First-principles data

At the transition-state theory on r²SCAN+rVV10 level, the reaction O-H* + O-ZnEt* → (O)2Zn* + C2H6 (later ligand exchange; following O-H* + ZnEt2 → O-ZnEt* + C2H6; the grafted Zn is bonded to one O and two OH of the surface) on hydroxylated (0001) surface of α-Al2O3 with a bridging OH density of 15.3 nm⁻² (cell cross-section 1.37 nm² parallel to the surface) (remark: this method missed its lab check on barriers) shows a log10 of the rate constant in s⁻¹ at 100 °C of -4.0, a log10 of the rate constant in s⁻¹ at 200 °C of -0.5, a log10 of the rate constant in s⁻¹ at 300 °C of 1.8 and a log10 of the rate constant in s⁻¹ at 400 °C of 3.5. At the RPBE + harmonic transition-state theory on rescaled rev-vdW-DF2 geometries and vibrations level, inward hopping of H at the Rh (110) facet (1.6 H atoms per nm², from the lowest-energy adsorption site to the lowest-energy subsurface site at depth ≤ 2.15 Å, without tunneling) shows a common logarithm of the first-order rate constant (s⁻¹) at 200 °C of 5.5, a common logarithm of the first-order rate constant (s⁻¹) at 300 °C of 6.8 and a common logarithm of the first-order rate constant (s⁻¹) at 400 °C of 7.7. At the ωB97M-V//ωB97X-D3(BJ) level, rearranged CCl2I2⁺ → CCl2I + I⁺ (gas phase) (remark: not checked against measurements) shows a fragmentation energy at 0 K of 2.64 eV. At the RPBE + defect scattering theory level, Mo_Al in monoclinic Mo3Al8 (C2/m) (Wyckoff 4i Al site, nearest atom Al at 2.68 Å, cell angle β = 101°) (remark: not checked against measurements; only the initial slope, as a whole at.% may add far less; may not be converged with the cell's size) shows an isotropic average of the dilute-limit defect resistivity per at.% of 6030 μΩ cm per at.%. At the DD-RSH-CAM level, interstitial P in α-Si3N4 (P31c) (remark: a lower state may be missing; this method missed its lab check on levels) shows a full width at half maximum of the emission band at 300 K for hole capture at charge -1 of 0.73 eV. According to DFT (r2SCAN), a Ga atom (bonded to 4 O; 3.53 Å from the defect) at an O vacancy holding one H (charge +1; as H on metal; the missing O was bonded to 1 In and 2 Ga; nearest metals Ga at 1.9 Å, In at 2.5 Å, Ga at 2.9 Å, Ga at 2.9 Å and Ga at 3.3 Å) in a-InGaZnO (In:Ga:Zn = 1:4:1) (remark: not checked against measurements; a learned potential made the glass; without the cell's charged background, about 0.2 eV higher per unit of positive charge; with the core hole its sign may differ) has a ΔEB(Ga 1s, initial state) with respect to the pristine-film Ga average of -0.12 eV and an initial-state contribution to the Ga 1s binding energy shift, referenced to the same atom with no defect present of 0.18 eV. According to optB88-vdW//rev-vdW-DF2, the conversion of MoOCl3(g) + 3/2 CH3OH(g) to Mo(s) + 3/2 HCHO(g) + 1/2 O2(g) + 3 HCl(g) (remark: this method missed its lab check, putting depositions too far uphill) has an electronic energy change of the reaction, ΔE of 4.81 eV, a Gibbs reaction energy at 200 °C, all gases at 1 bar each of 3.02 eV, a Gibbs reaction energy at 300 °C, all gases at 1 bar each of 2.73 eV and a Gibbs reaction energy at 400 °C, all gases at 1 bar each of 2.43 eV. At the r²SCAN+rVV10 level, an unsupported 8-cation-layer (101) slab cleaved from ferroelectric o-HfO2 (Pca21) (polar c direction, ε∥ = -1.5% (biaxial), each 35 Å² cell carrying 1 extra OH⁻ on its positive surface and 1 extra H⁺ on its negative surface) (remark: not checked against measurements; sensitive to the arrangement of H) shows a vacuum level difference between the polar faces (positive minus negative) of 0.12 eV. At the LAK on r²SCAN geometries level, a Zn atom (bonded to 4 O and 1 H; to 5 O without the defect; 1.76 Å from the defect) at interstitial H (charge -1; as H on metal; nearest metals Zn at 1.6 Å, Zn at 1.8 Å, Ga at 2.8 Å, Ga at 3.0 Å and In at 3.1 Å) in amorphous InGaZnO4 (cooled at 3 K/ps) (remark: such values missed their lab check; a learned potential made the glass; usually not the lowest form at this charge) shows a nuclear quadrupole coupling constant C_Q of ⁶⁷Zn of 20.9 MHz. At the r²SCAN on r²SCAN+rVV10 geometries level, a C atom (in C5H9N2, which has no bond to the surface; bonded to H and 2 N) of reacted 1,3-dimethylimidazol-2-ylidene (turned into C5H9N2 (with H from the slab, with no bond to the surface)) on 4H-SiC(0001) surface whose top silicon atoms each carry one chemisorbed OH (surface coverage 1.02 nm⁻²) (remark: an idealized termination; other products may be lower) shows a net Bader charge of the carbon atom in the ground state of 0.99 e, a Bader atomic charge q(C) in the core-hole final state, hole charge counted of -0.13 e and a screening electrons gained by the adsorbate with the core hole (Bader count, which overstates charge transfer) of 0.11. According to DD-RSH-CAM, Si_i in AlN (remark: a lower state may be missing; this method missed its lab check) has a q_min (lowest stable charge state) of -2 e. According to DFT (PBEsol), migration of the Sn_Ti–V_Ti pair in TiN (path: the lowest for long-range travel) (remark: a rival form or path lies close; not checked against measurements) has an energy barrier to migration with the cell volume changed hydrostatically by -1.5% of 4.165 eV, an energy barrier to migration with the cell volume changed hydrostatically by +1.5% of 3.796 eV, a lowest migration barrier over all orientations under -2% biaxial strain in the (001) plane of 4.158 eV, a lowest migration barrier over all orientations under +2% biaxial strain in the (001) plane of 3.392 eV, a minimum hopping barrier among orientations at ε = -1% under uniaxial stress σ ∥ [100] of 3.957 eV and a minimum hopping barrier among orientations at ε = +1% under uniaxial stress σ ∥ [100] of 3.849 eV. At the unimolecular rate theory on CCSD(T)//PBE0-D3(BJ) level, gaseous RuCl3 (partial pressure 10 Pa in 100 Pa of N2) (remark: the same calculation in ωB97M-V missed its lab check on main-group rates; the program warned about an electronic state; spin-orbit coupling is treated only roughly) shows a decadic logarithm of the maximum total rate coefficient for single-step unimolecular decomposition in s⁻¹ at 100 °C of -15.9, a decadic logarithm of the maximum total rate coefficient for single-step unimolecular decomposition in s⁻¹ at 200 °C of -10.2, a decadic logarithm of the maximum total rate coefficient for single-step unimolecular decomposition in s⁻¹ at 300 °C of -6.5, a decadic logarithm of the maximum total rate coefficient for single-step unimolecular decomposition in s⁻¹ at 400 °C of -4.0 and a minimum possible temperature for the overall single-step unimolecular decomposition rate to reach 0.01 s⁻¹ of 510 °C. At the rev-vdW-DF2 level, an ordered monolayer of the thiol C11H24S (R-SH → RS* + H*, R = undecyl, H* on a surface anion) on adsorbate-free monoclinic WO3(001) surface (remark: not checked against measurements; a small difference, which magnifies errors; at one density or more, protons moved, so the layer isn't quite the equation's product) shows an incremental reaction energy per added molecule (1.84 → 3.69 nm⁻², negative if exothermic) of -1.9 eV. According to ωB97M-V with measured sublimation enthalpies and rev-vdW-DF2's formation energy of the solid, the reaction NiCp(NO)(g) + 2 Al(CH3)3(g) → NiAl(s) + Al(CH3)2Cp(g) + HCN(g) + CO(g) + 3/2 H2(g) + 2 CH4(g) (remark: this method missed its lab check) has a reaction enthalpy ΔH at T = 298 K of -3.43 eV. At the rev-vdW-DF2 level, an ordered monolayer of the alkyne C20H38 (R-C≡CH → RCC* + ½ H2, R = octadecyl) on bare Cu(111) (4.55 molecules per nm², 1 per cell) (remark: not checked against measurements) shows a SAM formation energy per molecule vs the unfunctionalized surface and gas-phase precursor (negative if exothermic) of -2.13 eV, a ΔE_rxn per unit area (vs uncoated surface + gas, negative if exothermic) of -9.7 eV/nm² and a bare-substrate work function of 5.09 eV.